Cd4Hg6Se4Te5S in Pm
functional: DFT (r2SCAN)
volume: 32 Å³ per atom

CaCoPdGe$_{2}$ in I$\bar{4}$m2
functional: hybrid DFT (HSE06)
theoretical band gap: 0.0 eV

Ca$_{2}$Sb$_{2}$O$_{2}$Se$_{3}$ in C2/m
functional: DFT (r2SCAN)
formation energy: -1.7 eV per atom

Fe$_{2}$Ni$_{3}$Cu in P4/mmm, (101) slab, film 12.1 angstroms in thickness
functional: hybrid DFT (HSE06)
net magnetic moment: 1.4 μB per atom

ordered InAs$_{0.75}$Sb$_{0.25}$ in P$\bar{4}$m2, Sn on the As site (site 2 of 2), 1 out of 12
functional: mBEEF
remark: doubtful
net spin moment of the cell: 0.500 μB
largest spin moment on one atom: 0.107 μB

Hf2VN3 in P-3m1, (10-10) surface, 5.4 Å film
functional: DFT (PBEsol)
remark: doubtful
surface energy: 2.5 J/m²

MnRh$_{3}$Ga$_{2}$ in P$\bar{3}$m1, (11$\bar{2}$0) slab, film 4.2 angstroms in thickness
functional: hybrid DFT (HSE06)
theoretical band gap: 0.0 eV

LaPtI in P-3m1, sheet, 2 layers
functional: r²SCAN+D3(BJ)
ionization potential: 5.3 eV

Hf2Pt2S3Se5, Te substituting for S (site 1 of 3) in a sheet, 1 in 9
functional: DFT (r2SCAN)
ionization potential: 5.9 eV

orthorhombic Pd$_{2}$Sn
functional: hybrid DFT (HSE06)
density of states within about 0.4 eV of the Fermi level: 0.275 states/eV per atom

Mg$_{4}$Pd$_{5}$Au$_{4}$ in P$\bar{1}$
functional: hybrid DFT (HSE06)
density of states within about 0.4 eV of the Fermi level: 0.279 states/eV per atom

Rb4NaAgLi2Te4 in I-42m
functional: DFT (PBEsol)
remark: doubtful
hole mass (harmonic mean over directions): 0.770 m_e

Rh$_{4}$CoGa$_{5}$ in P4/mmm, (110) slab, film 4.2 angstroms in thickness
functional: DFT (r2SCAN)
density of states within about 0.2 eV of the Fermi level: 0.581 states/eV per atom
spin polarisation near the Fermi level: 0.74 %
largest spin moment on one atom: 1.670 μB

Ti$_{2}$RuNi$_{2}$Al$_{5}$ in P4/mmm, (101) slab, film 8.6 angstroms in thickness
functional: r²SCAN+rVV10
work function: 4.0 eV

Cu$_{2}$O in P4$_{3}$2$_{1}$2, (101) slab, film 3.5 angstroms in thickness
functional: r²SCAN+D3(BJ)-ATM
density of states within about 0.2 eV of the Fermi level: 0.652 states/eV per atom

ScAuIn in P$\bar{6}$2m
functional: DFT (r2SCAN)
density of states within about 0.2 eV of the Fermi level: 0.261 states/eV per atom